Computed values

Q: What does GGA-PBEsol give for GaLa₂Se in R3̄m, rhombohedral?
A: The ab-plane ρ × λ is 19.40 10⁻¹⁶ Ω m², the bulk resistivity × MFP, c direction is 37.29 10⁻¹⁶ Ω m², the ν (Hill average) is 0.306, the longitudinal sound velocity v_l (polycrystalline) is 3.992 km s⁻¹, the transverse elastic wave velocity in the polycrystal is 2.112 km s⁻¹ and the θ_D^el is 229.7 K.